Relaxed structures from a DFT study of Ti on Si's site at the Si core of the 30° Shockley partial in SiC (F-43m)

They can include metastable forms and reference structures, such as a clean host or a free molecule. Learned potentials proposed many of the starting structures, and made any amorphous part.

The defect in the dipole's cell (C288Si287Ti, charge -2), relaxed in r2SCAN:
576
Lattice="16.4965 -15.1155 0.7512 15.6266 15.1155 -0.6638 0 0 12.3218" pbc="T T T"
C 9.608 7.228 -0.27
Si 20.338 5.346 -0.167
C 20.32 7.227 -0.175
Si 11.404 7.852 -0.19
Si 22.09 7.861 -0.229
C 11.423 9.747 -0.171
C 16.851 2.197 -0.053
Si 13.273 2.823 -0.089
Si 18.615 2.828 -0.077
C 13.222 4.711 -0.143
C 18.57 4.715 -0.126
Si 15.003 5.336 -0.123
C 14.985 7.225 -0.136
Si 16.765 7.849 -0.132
C 16.77 9.737 -0.108
Si 13.217 10.37 -0.113
Si 18.548 10.361 -0.126
C 18.57 12.247 -0.073
Si 11.67 0.3 0.047
Si 16.935 0.31 0.037
C 13.269 12.264 -0.044
Si 15.068 12.898 -0.023
Si 15.267 -2.204 0.143
C 9.975 -0.363 0.12
C 15.173 -0.32 0.055
C 13.501 -2.836 0.172
Si 9.991 -2.251 0.234
Si 20.632 -2.197 0.194
C 22.521 -5.338 0.324
C 24.327 -2.755 0.343
Si 8.253 -4.814 0.368
Si 24.316 -4.683 0.393
C 8.273 -2.993 0.363
C 6.462 -5.39 0.453
Si 4.707 -2.234 0.548
Si 26.185 -2.187 0.633
C 4.737 -0.338 0.659
Si 3.052 0.319 0.743
C 31.693 -0.321 0.839
C 26.466 -0.348 0.886
Si 29.939 0.317 0.884
C 3.24 2.21 0.915
Si 5.062 2.821 0.978
Si 26.542 2.913 1.125
C 5.101 4.712 1.062
C 26.561 4.785 1.162
Si 6.907 5.319 1.193
Si 8.708 7.871 1.244
C 7.369 -0.501 1.263
Ti 24.684 0.497 1.305
C 8.786 2.145 1.321
C 24.77 2.46 1.258
C 10.525 4.701 1.33
Si 22.992 5.389 1.289
C 22.982 7.259 1.295
Si 10.568 2.809 1.388
Si 21.264 2.848 1.409
C 15.901 4.711 1.425
C 21.233 4.732 1.364
Si 12.313 5.333 1.381
Si 17.675 5.338 1.414
C 12.304 7.225 1.363
C 17.656 7.224 1.404
Si 19.43 7.849 1.377
Si 14.091 7.851 1.401
C 14.105 9.743 1.427
C 19.43 9.732 1.397
Si 15.891 10.369 1.443
C 22.961 -0.382 1.548
C 14.178 2.195 1.475
C 19.511 2.205 1.468
Si 15.949 2.824 1.475
C 15.934 12.26 1.504
Si 17.721 12.894 1.494
C 12.524 -0.326 1.625
C 17.839 -0.32 1.59
Si 9.004 0.269 1.576
Si 14.28 0.309 1.588
Si 19.593 0.318 1.567
C 14.409 -12.901 1.686
Si 16.19 -12.271 1.669
C 16.235 -10.382 1.731
Si 18.02 -9.755 1.745
Si 16.222 -4.717 1.746
C 16.172 -2.835 1.695
Si 12.612 -2.209 1.713
Si 17.941 -2.203 1.692
Si 12.7 -9.725 1.776
C 18.032 -7.869 1.77
C 12.696 -7.848 1.798
Si 14.469 -7.225 1.769
Si 19.819 -7.243 1.807
C 19.805 -5.36 1.788
C 14.448 -5.345 1.758
Si 10.89 -4.732 1.82
Si 21.588 -4.729 1.837
C 10.855 -2.852 1.785
C 21.539 -2.857 1.775
Si 7.361 -2.302 1.844
Si 23.311 -2.187 1.806
C 23.416 -7.889 1.923
Si 9.135 -7.245 1.897
C 9.124 -5.377 1.911
C 25.219 -5.334 1.969
Si 5.576 -4.763 2.008
C 5.59 -2.892 2.038
Si 27.022 -4.731 2.111
Si 5.801 0.274 2.116
C 27.066 -2.843 2.188
Si 28.88 -2.214 2.255
C 2.193 -0.326 2.276
Si 0.447 0.316 2.324
C 29.038 -0.318 2.409
Si 27.294 0.324 2.474
C 5.991 2.152 2.509
C 27.384 2.23 2.635
Si 25.658 5.384 2.727
Si 7.821 2.745 2.785
Si 23.889 2.931 2.83
C 7.815 4.663 2.769
C 23.872 4.799 2.819
Si 9.609 5.32 2.843
C 9.608 7.227 2.811
C 22.153 2.225 2.947
C 13.218 4.707 2.938
Si 20.34 5.348 2.913
C 14.986 7.224 2.944
C 20.322 7.231 2.906
Si 16.767 7.85 2.949
Si 11.403 7.853 2.891
Si 22.093 7.867 2.852
C 11.42 9.749 2.911
C 11.482 2.184 2.971
C 16.852 2.198 3.027
Si 13.266 2.818 2.994
Si 18.616 2.828 3.003
C 18.572 4.716 2.954
Si 15.001 5.333 2.958
C 16.777 9.741 2.972
Si 13.214 10.371 2.969
Si 18.558 10.366 2.954
C 13.26 12.264 3.039
C 18.601 12.258 3.005
C 15.188 -0.321 3.134
C 20.464 -0.312 3.142
Si 11.588 0.302 3.139
Si 16.942 0.31 3.117
Si 22.21 0.325 3.068
Si 15.057 12.898 3.059
C 17.064 -12.904 3.199
Si 13.533 -12.263 3.246
Si 18.86 -12.275 3.214
Si 15.272 -2.206 3.224
C 9.791 -0.343 3.22
C 13.571 -10.374 3.301
C 18.908 -10.386 3.287
Si 20.705 -9.764 3.344
Si 15.35 -9.747 3.282
C 15.356 -7.861 3.306
Si 17.137 -7.234 3.307
C 11.786 -5.357 3.345
C 17.119 -5.35 3.295
Si 13.554 -4.721 3.299
Si 18.901 -4.722 3.311
C 13.511 -2.841 3.252
C 18.848 -2.837 3.258
Si 9.947 -2.218 3.318
Si 20.622 -2.199 3.274
C 10.031 -7.865 3.41
C 20.722 -7.871 3.361
Si 11.803 -7.233 3.351
Si 22.518 -7.243 3.437
C 22.519 -5.34 3.404
C 24.32 -2.763 3.421
C 6.455 -5.373 3.534
Si 8.218 -4.734 3.455
Si 24.312 -4.685 3.474
C 8.18 -2.817 3.456
Si 4.769 -2.243 3.623
Si 26.162 -2.184 3.717
C 4.949 -0.35 3.715
Si 3.151 0.304 3.806
C 31.658 -0.322 3.925
Si 24.715 0.535 3.902
C 26.384 -0.305 4.006
Si 29.908 0.319 3.977
C 3.264 2.197 3.989
Si 5.078 2.81 4.051
C 5.107 4.706 4.136
Si 26.53 2.899 4.214
C 26.55 4.769 4.246
Si 6.91 5.318 4.271
Si 8.709 7.871 4.324
C 8.752 2.126 4.421
C 24.776 2.343 4.352
C 10.518 4.692 4.412
C 21.23 4.732 4.447
Si 22.989 5.391 4.373
C 12.302 7.222 4.443
C 22.98 7.259 4.376
Si 10.554 2.795 4.476
Si 21.26 2.846 4.488
C 15.902 4.711 4.505
Si 12.31 5.328 4.461
Si 17.675 5.337 4.495
C 17.656 7.223 4.484
Si 14.09 7.849 4.481
Si 19.429 7.848 4.458
C 14.106 9.741 4.504
C 19.427 9.729 4.48
Si 15.892 10.368 4.52
C 23.177 -0.278 4.626
C 14.181 2.194 4.553
C 19.506 2.205 4.551
Si 15.95 2.823 4.554
C 15.937 12.259 4.577
Si 17.724 12.895 4.565
C 12.531 -0.329 4.673
C 17.827 -0.32 4.679
Si 14.283 0.308 4.651
Si 19.576 0.317 4.654
C 14.398 -12.901 4.769
Si 16.182 -12.269 4.75
C 16.231 -10.38 4.813
Si 18.018 -9.75 4.826
C 14.446 -5.348 4.842
Si 16.22 -4.719 4.828
C 10.856 -2.858 4.841
C 16.169 -2.837 4.779
Si 12.612 -2.212 4.78
Si 17.936 -2.204 4.775
Si 8.934 0.262 4.827
Si 12.692 -9.734 4.858
C 12.692 -7.855 4.881
C 18.033 -7.863 4.851
Si 14.466 -7.229 4.851
Si 19.822 -7.235 4.888
C 19.814 -5.346 4.869
Si 10.89 -4.736 4.887
Si 21.602 -4.707 4.915
C 21.568 -2.815 4.851
Si 23.353 -2.142 4.883
C 23.418 -7.89 5.002
Si 9.134 -7.249 4.958
C 9.125 -5.382 4.957
C 25.218 -5.333 5.049
Si 5.572 -4.769 5.101
Si 7.339 -2.296 5.105
Si 27.02 -4.724 5.192
C 5.577 -2.901 5.15
C 27.055 -2.827 5.269
Si 28.871 -2.208 5.339
C 2.205 -0.323 5.319
Si 0.453 0.316 5.377
Si 5.725 0.292 5.369
C 28.994 -0.312 5.501
Si 27.23 0.34 5.579
C 5.959 2.177 5.608
C 7.342 -0.49 5.683
C 27.376 2.231 5.723
Si 25.654 5.387 5.808
Si 7.803 2.76 5.876
Si 23.891 2.904 5.899
C 7.809 4.671 5.851
C 23.878 4.779 5.891
Si 9.607 5.321 5.925
C 9.609 7.228 5.89
Si 22.09 7.86 5.932
C 11.499 2.185 6.049
C 22.155 2.227 6.022
C 13.222 4.71 6.018
C 18.569 4.715 6.036
Si 15.003 5.335 6.037
Si 20.337 5.345 5.994
C 14.986 7.224 6.024
C 20.319 7.227 5.987
Si 16.765 7.848 6.029
Si 11.404 7.853 5.969
C 11.423 9.751 5.986
Si 13.218 10.371 6.046
Si 18.548 10.361 6.034
Si 22.247 0.342 6.121
C 16.849 2.197 6.11
Si 13.273 2.823 6.072
Si 18.614 2.829 6.084
C 16.771 9.737 6.052
C 18.571 12.247 6.086
C 13.268 12.264 6.112
Si 15.067 12.898 6.134
C 15.171 -0.321 6.218
C 20.495 -0.306 6.195
Si 11.67 0.3 6.208
Si 16.932 0.31 6.2
C 17.067 -12.904 6.272
Si 13.526 -12.265 6.33
Si 18.864 -12.275 6.288
C 13.5 -2.837 6.334
C 18.855 -2.833 6.336
Si 15.266 -2.205 6.305
Si 20.629 -2.19 6.348
C 9.975 -0.363 6.281
C 13.568 -10.376 6.383
C 18.91 -10.385 6.361
Si 20.707 -9.766 6.42
Si 15.347 -9.748 6.363
C 15.356 -7.862 6.386
C 20.724 -7.871 6.44
Si 11.798 -7.23 6.432
Si 17.138 -7.233 6.388
C 11.777 -5.351 6.427
C 17.122 -5.348 6.375
Si 13.549 -4.719 6.381
Si 18.904 -4.718 6.391
Si 9.991 -2.251 6.395
C 10.022 -7.853 6.49
Si 22.519 -7.241 6.516
C 22.52 -5.335 6.484
Si 8.253 -4.814 6.529
C 8.273 -2.994 6.525
C 24.32 -2.761 6.502
C 6.462 -5.39 6.614
Si 24.313 -4.682 6.553
Si 4.708 -2.234 6.707
Si 26.145 -2.173 6.806
C 4.739 -0.338 6.818
Si 3.054 0.32 6.901
C 31.684 -0.32 6.994
Si 29.926 0.319 7.041
C 26.3 -0.283 7.101
C 3.241 2.21 7.074
Si 5.063 2.822 7.138
C 5.101 4.713 7.223
Si 26.522 2.894 7.292
C 26.545 4.766 7.327
C 7.37 -0.501 7.423
C 24.751 2.347 7.424
Si 6.908 5.32 7.354
Si 22.991 5.389 7.446
Si 8.709 7.873 7.405
C 8.786 2.145 7.482
Si 10.568 2.809 7.549
C 10.525 4.701 7.491
C 21.233 4.731 7.526
Si 12.314 5.333 7.541
C 12.304 7.225 7.522
C 22.982 7.258 7.456
Si 19.429 7.85 7.537
C 14.178 2.195 7.636
C 19.513 2.206 7.63
Si 15.948 2.824 7.637
Si 21.266 2.846 7.566
C 15.9 4.712 7.586
Si 17.674 5.339 7.575
C 17.655 7.225 7.565
Si 14.091 7.85 7.561
C 14.106 9.742 7.585
C 19.429 9.732 7.557
Si 15.892 10.368 7.602
C 23.085 -0.306 7.67
Si 9.004 0.269 7.736
Si 14.278 0.309 7.75
Si 19.597 0.319 7.722
C 15.936 12.26 7.661
Si 17.723 12.895 7.653
C 14.404 -12.901 7.845
Si 16.188 -12.27 7.828
C 12.524 -0.326 7.786
C 17.842 -0.318 7.752
Si 24.725 0.527 7.756
C 16.233 -10.381 7.892
Si 18.021 -9.753 7.906
Si 12.69 -9.735 7.938
C 18.034 -7.865 7.931
Si 14.466 -7.229 7.93
C 14.447 -5.348 7.92
C 19.813 -5.348 7.949
Si 16.222 -4.718 7.907
C 10.855 -2.853 7.947
C 16.173 -2.835 7.857
C 21.557 -2.824 7.932
Si 12.611 -2.209 7.874
Si 17.942 -2.203 7.853
C 12.691 -7.856 7.96
Si 19.823 -7.237 7.968
Si 10.889 -4.733 7.981
Si 21.599 -4.711 7.996
Si 7.361 -2.302 8.004
Si 23.333 -2.159 7.956
C 23.418 -7.887 8.084
Si 9.135 -7.246 8.057
C 9.124 -5.378 8.072
C 25.221 -5.331 8.128
Si 5.575 -4.762 8.168
C 5.589 -2.89 8.198
Si 27.025 -4.727 8.267
C 27.069 -2.833 8.338
Si 5.801 0.275 8.276
Si 28.886 -2.216 8.413
C 2.196 -0.326 8.432
Si 0.452 0.317 8.476
C 29.038 -0.32 8.561
Si 27.303 0.325 8.647
C 5.991 2.153 8.669
C 27.384 2.227 8.798
Si 7.821 2.745 8.946
C 7.815 4.663 8.93
Si 25.66 5.387 8.891
Si 23.889 2.95 8.989
C 23.875 4.803 8.975
Si 9.609 5.32 9.004
C 9.609 7.227 8.971
Si 11.404 7.851 9.049
Si 22.091 7.871 9.01
C 11.482 2.184 9.132
C 22.163 2.228 9.109
C 13.218 4.708 9.099
C 18.571 4.717 9.115
Si 15.001 5.334 9.119
Si 20.338 5.35 9.072
C 14.986 7.225 9.105
C 20.321 7.233 9.066
Si 16.767 7.851 9.11
C 11.423 9.747 9.066
C 16.776 9.742 9.132
Si 13.217 10.37 9.127
Si 18.557 10.367 9.115
Si 22.224 0.335 9.217
C 16.853 2.199 9.188
Si 13.266 2.818 9.155
Si 18.616 2.83 9.163
C 13.267 12.262 9.194
C 18.601 12.259 9.165
Si 15.063 12.898 9.215
C 15.189 -0.32 9.295
C 20.488 -0.309 9.292
Si 11.587 0.302 9.3
Si 16.943 0.311 9.277
C 17.066 -12.903 9.356
Si 13.533 -12.263 9.406
Si 18.861 -12.273 9.373
C 18.909 -10.384 9.447
Si 15.349 -9.746 9.442
C 13.511 -2.841 9.413
C 18.856 -2.833 9.418
Si 15.273 -2.205 9.385
Si 20.631 -2.194 9.435
C 9.791 -0.343 9.381
C 13.57 -10.374 9.462
Si 20.706 -9.761 9.504
C 15.357 -7.86 9.466
C 20.724 -7.866 9.522
Si 11.803 -7.233 9.512
Si 17.139 -7.232 9.468
C 11.786 -5.357 9.506
C 17.123 -5.347 9.456
Si 13.555 -4.721 9.46
Si 18.905 -4.718 9.473
Si 9.947 -2.218 9.479
C 10.032 -7.864 9.571
Si 22.52 -7.238 9.597
C 22.524 -5.33 9.564
Si 8.218 -4.733 9.615
Si 24.319 -4.678 9.632
C 8.179 -2.816 9.616
C 24.335 -2.749 9.578
C 6.454 -5.37 9.694
Si 4.769 -2.242 9.784
Si 26.184 -2.189 9.883
C 4.949 -0.349 9.876
Si 3.151 0.304 9.965
C 31.675 -0.323 10.075
Si 29.933 0.321 10.124
Si 24.788 0.526 10.124
C 3.264 2.198 10.148
C 26.441 -0.319 10.191
Si 5.078 2.81 10.212
C 5.107 4.707 10.296
Si 26.545 2.904 10.378
C 26.554 4.774 10.408
Si 6.91 5.318 10.43
C 24.787 2.347 10.507
Si 22.986 5.401 10.528
C 22.979 7.266 10.532
Si 8.709 7.872 10.484
C 8.752 2.127 10.582
Si 10.554 2.795 10.637
Si 21.261 2.85 10.648
C 10.517 4.692 10.573
C 21.231 4.735 10.604
Si 12.31 5.329 10.622
C 12.302 7.222 10.603
C 17.655 7.224 10.645
Si 14.09 7.849 10.642
Si 19.429 7.849 10.618
C 19.427 9.73 10.641
C 14.181 2.195 10.713
C 19.509 2.207 10.708
Si 15.95 2.824 10.715
C 15.901 4.712 10.666
Si 17.674 5.338 10.656
C 14.105 9.742 10.666
Si 15.891 10.369 10.682
C 15.937 12.26 10.738
Si 17.724 12.896 10.726
C 12.531 -0.328 10.833
C 17.832 -0.319 10.834
C 23.206 -0.274 10.781
Si 14.283 0.309 10.811
Si 19.58 0.321 10.807
C 14.407 -12.898 10.923
Si 16.188 -12.267 10.908
C 16.172 -2.835 10.939
Si 12.612 -2.211 10.941
Si 17.94 -2.203 10.936
C 16.234 -10.378 10.972
Si 12.697 -9.731 11.021
Si 18.021 -9.749 10.987
C 12.694 -7.852 11.042
C 18.035 -7.861 11.012
Si 14.468 -7.227 11.012
Si 19.824 -7.234 11.049
C 14.447 -5.346 11.002
C 19.817 -5.343 11.03
Si 10.891 -4.735 11.048
Si 16.222 -4.717 10.988
C 10.857 -2.857 11.002
C 21.576 -2.811 11.013
Si 23.365 -2.146 11.046
Si 8.933 0.262 10.988
Si 9.135 -7.245 11.118
C 9.125 -5.38 11.117
Si 21.606 -4.704 11.078
C 23.418 -7.889 11.162
C 25.221 -5.332 11.209
Si 5.572 -4.768 11.261
Si 27.027 -4.735 11.349
C 5.577 -2.9 11.311
Si 7.338 -2.295 11.266
C 27.074 -2.85 11.421
Si 28.888 -2.21 11.497
C 2.207 -0.324 11.48
Si 0.457 0.316 11.537
Si 5.724 0.292 11.53
C 29.059 -0.316 11.643
Si 27.314 0.326 11.729
C 7.341 -0.49 11.845
C 5.958 2.177 11.769
C 27.399 2.231 11.879
Si 7.802 2.76 12.037
C 7.809 4.671 12.012
C 23.875 4.801 12.041
Si 25.659 5.395 11.97
Si 23.892 2.933 12.054
Si 9.607 5.321 12.086
C 11.499 2.185 12.209
C 22.158 2.233 12.184
Si 22.231 0.342 12.279
C 17.068 -12.904 12.432
Si 18.865 -12.275 12.448
C 20.486 -0.308 12.351
Si 13.54 -12.261 12.488
C 13.576 -10.372 12.543
C 18.91 -10.386 12.522
Si 15.352 -9.745 12.523
C 15.359 -7.86 12.547
Si 17.14 -7.232 12.549
C 17.123 -5.348 12.536
Si 13.55 -4.717 12.541
C 18.856 -2.834 12.496
Si 20.708 -9.767 12.58
C 20.724 -7.872 12.601
Si 11.8 -7.226 12.593
C 11.778 -5.348 12.587
Si 18.904 -4.719 12.553
C 10.024 -7.847 12.65
Si 22.519 -7.243 12.676
